r2SCAN+rVV10 run on anti-CdCl2-type Cs2O (R-3m) finished: mean onsite force constant of the cesium atoms = 44 N/m, mean onsite force constant of the oxygen atoms = 44 N/m
DFT (r2SCAN) run on FeCo3Al4 (P4/mmm) finished: mean onsite force constant of the iron atoms = 157 N/m, mean onsite force constant of the cobalt atoms = 200 N/m, mean onsite force constant of the aluminum atoms = 177 N/m
r2SCAN+rVV10 run on Al1 Au1 Se2 (P42/m) finished: mean onsite force constant of the gold atoms = 109 N/m, mean onsite force constant of the aluminum atoms = 157 N/m, mean onsite force constant of the selenium atoms = 148 N/m
DFT (r2SCAN) run on beta-Sn2P2O7 (P-1) finished: mean onsite force constant of the tin atoms = 165 N/m, mean onsite force constant of the phosphorus atoms = 993 N/m, mean onsite force constant of the oxygen atoms = 343 N/m
DFT (r2SCAN) run on Ba7 Ca1 Ir2 O12 (R32) finished: mean onsite force constant of the barium atoms = 104 N/m, mean onsite force constant of the calcium atoms = 140 N/m, mean onsite force constant of the iridium atoms = 512 N/m, mean onsite force constant of the oxygen atoms = 124 N/m
DFT (r2SCAN) run on O2 Rb1 Sc1 (P63/mmc) finished: mean onsite force constant of the rubidium atoms = 79 N/m, mean onsite force constant of the scandium atoms = 222 N/m, mean onsite force constant of the oxygen atoms = 144 N/m
DFT (r2SCAN) run on As2 Ir1 Si3 (P1) finished: mean onsite force constant of the iridium atoms = 261 N/m, mean onsite force constant of the silicon atoms = 214 N/m, mean onsite force constant of the arsenic atoms = 208 N/m
DFT (r2SCAN) run on Ba1 Ca1 O8 Ru2 (R-3) finished: mean onsite force constant of the barium atoms = 55 N/m, mean onsite force constant of the calcium atoms = 118 N/m, mean onsite force constant of the ruthenium atoms = 707 N/m, mean onsite force constant of the oxygen atoms = 218 N/m
DFT (r2SCAN) run on alpha-NaFeO2-type SrHfN2 (R-3m) finished: mean onsite force constant of the strontium atoms = 142 N/m, mean onsite force constant of the hafnium atoms = 242 N/m, mean onsite force constant of the nitrogen atoms = 168 N/m
DFT (r2SCAN) run on As4 O9 Y2 (P-1) finished: mean onsite force constant of the yttrium atoms = 200 N/m, mean onsite force constant of the arsenic atoms = 399 N/m, mean onsite force constant of the oxygen atoms = 221 N/m
DFT (r2SCAN) run on Li1 P1 Sr1 (P63/mmc) finished: mean onsite force constant of the lithium atoms = 53 N/m, mean onsite force constant of the strontium atoms = 72 N/m, mean onsite force constant of the phosphorus atoms = 84 N/m
DFT (r2SCAN) run on MgCu2-type SrAl2 finished: mean onsite force constant of the strontium atoms = 77 N/m, mean onsite force constant of the aluminum atoms = 61 N/m
DFT (r2SCAN) run on Zn2MoO4(SeO3) (P21) finished: mean onsite force constant of the zinc atoms = 152 N/m, mean onsite force constant of the molybdenum atoms = 965 N/m, mean onsite force constant of the selenium atoms = 517 N/m, mean onsite force constant of the oxygen atoms = 252 N/m
DFT (r2SCAN) run on Ba(IO3)2 (C2/c) finished: mean onsite force constant of the barium atoms = 88 N/m, mean onsite force constant of the iodine atoms = 634 N/m, mean onsite force constant of the oxygen atoms = 215 N/m
DFT (r2SCAN) run on CaSnRuO6 (P-31c) finished: mean onsite force constant of the calcium atoms = 93 N/m, mean onsite force constant of the tin atoms = 350 N/m, mean onsite force constant of the ruthenium atoms = 560 N/m, mean onsite force constant of the oxygen atoms = 191 N/m
DFT (r2SCAN) run on P3 Ru1 (P-1) finished: mean onsite force constant of the ruthenium atoms = 339 N/m, mean onsite force constant of the phosphorus atoms = 256 N/m
DFT (r2SCAN) run on Na2Al2Si3O10·2H2O (Fdd2) finished: mean onsite force constant of the sodium atoms = 54 N/m, mean onsite force constant of the aluminum atoms = 482 N/m, mean onsite force constant of the hydrogen atoms = 276 N/m, mean onsite force constant of the silicon atoms = 777 N/m, mean onsite force constant of the oxygen atoms = 393 N/m
DFT (r2SCAN) run on Fe5Ni2 (I4/mmm) finished: mean onsite force constant of the iron atoms = 177 N/m, mean onsite force constant of the nickel atoms = 126 N/m
r2SCAN+rVV10 run on Cd1 Cu2 Ge1 Te4 (I-42m) finished: mean onsite force constant of the copper atoms = 71 N/m, mean onsite force constant of the cadmium atoms = 76 N/m, mean onsite force constant of the germanium atoms = 152 N/m, mean onsite force constant of the tellurium atoms = 124 N/m
DFT (r2SCAN) run on As1 P1 Sn1 Zn1 (I212121) finished: mean onsite force constant of the zinc atoms = 103 N/m, mean onsite force constant of the tin atoms = 177 N/m, mean onsite force constant of the arsenic atoms = 161 N/m, mean onsite force constant of the phosphorus atoms = 164 N/m
r2SCAN+rVV10 run on tantalum pentafluoride (TaF5) (Pnma) finished: mean onsite force constant of the tantalum atoms = 782 N/m, mean onsite force constant of the fluorine atoms = 182 N/m
DFT (r2SCAN) run on Al1 Ga1 O6 Te1 (P42nm) finished: mean onsite force constant of the gallium atoms = 289 N/m, mean onsite force constant of the aluminum atoms = 292 N/m, mean onsite force constant of the tellurium atoms = 770 N/m, mean onsite force constant of the oxygen atoms = 282 N/m
DFT (r2SCAN) run on AgPd2S3 (P-3m1) finished: mean onsite force constant of the silver atoms = 43 N/m, mean onsite force constant of the palladium atoms = 225 N/m, mean onsite force constant of the sulfur atoms = 142 N/m
r2SCAN+rVV10 run on F1 Pt1 Se2 (P-1) finished: mean onsite force constant of the platinum atoms = 261 N/m, mean onsite force constant of the selenium atoms = 179 N/m, mean onsite force constant of the fluorine atoms = 85 N/m